{"compound": "Mo(110), with half a layer of O in threefold hollows (2×1)", "system": "surface Mo atom (bonded to H, O and 10 Mo, and to As of the adsorbate; 1.1 Å below the adsorbate-free surface's top heavy atom; one of 2 alike) beside reacted AsH3 (split into AsH (on Mo) and 2 × H (on Mo)), coverage 0.89 per nm²", "method": "PBEsol ΔSCF on r2SCAN+rVV10 geometries", "remark": "its lab check passed, but had no case like this; other products may be lower", "BE(Mo 3d5/2) relative to the Fermi edge with single-line experimental calibration [eV]": 228.01, "XPS chemical shift of Mo 3d5/2 from the substrate component [eV]": 0.12}